V substituting for Hf in HfTe2 in P-3m1 (1 in 9) was studied in PBE (remark: doubtful: it includes the strain energy of another functional's geometry), where its energy of substitution equals 1.69 eV.
A nanosheet of Ga$_2$TeSe in P-3m1, no. 164 (1 layer thick) was studied in PBE+D3(BJ), where its average nearest-neighbor distance ⟨d$_{NN}$⟩ equals 2.513 Å, its thickness t measured between outermost atomic centres equals 4.911 Å and its unit-cell parameter a equals 3.926 Å.